Simulation summary

Within r2SCAN meta-GGA, Ta2TiSi2C5 in P3m1 (under 5 GPa pressure) is found to have an atomic volume of 12.1 Å³/atom.

Al5As4Sb in Imm2 ((001)-plane biaxial strain: +1.2%) was studied in DFT (PBEsol), where its atomic volume equals 24.4 Å³/atom.